Compound  System  Functional  Remark  ΔΔE_TS (covered − clean, each vs. gas phase) [eV]
the reaction RuO4* → RuO3* + O* on Ru(0001) precovered with 11.8 Si per nm²  1.02 nm² cell  rev-vdW-DF2  this method missed its lab check on clean surfaces' barriers; the layer has a lower arrangement that the search missed; the barrier may be too high, as the path starts above the reactants' lowest state; the saddle has no imaginary mode on a rigid slab; the surface itself rearranges; the layer rearranges into a lower form than its reference; the clean surface's value is doubtful  -3.67